{"formula": "PbMoSe₄", "sg": "I4₁/a", "xc": "DFT-PBEsol", "bulk elastic modulus [GPa]": 38}
{"formula": "RbLaSnBr6", "sg": "P312", "xc": "DFT (r2SCAN)", "remark": "doubtful", "harmonic average of the effective mass of holes over crystal directions [m₀]": 4.034}
{"formula": "ScAl₂Si₂", "sg": "P3̄m1", "xc": "DFT-PBEsol", "near-Fermi-level density of states (DOS, window half-width ≈ 0.2 eV) [states/eV per atom]": 0.362, "isotropically averaged Drude plasma energy [eV]": 4.490, "basal-plane Drude plasma energy ħω_p [eV]": 5.400, "ħω_p,c [eV]": 1.470, "orientation-averaged ρλ product [10⁻¹⁶ Ω m²]": 16.35, "ρλ figure of merit for basal-plane transport [10⁻¹⁶ Ω m²]": 11.48}
{"formula": "Zr₂CuAs₄", "sg": "P4̄m2", "case": "+1.5% biaxial strain in the (001) plane", "xc": "DFT (LDA)", "near-Fermi-level density of states (DOS, window half-width ≈ 0.2 eV) [states/eV per atom]": 0.256, "strain energy [meV/atom]": 3.571, "half-trace of the in-plane stress tensor (compression negative) [GPa]": 2.356}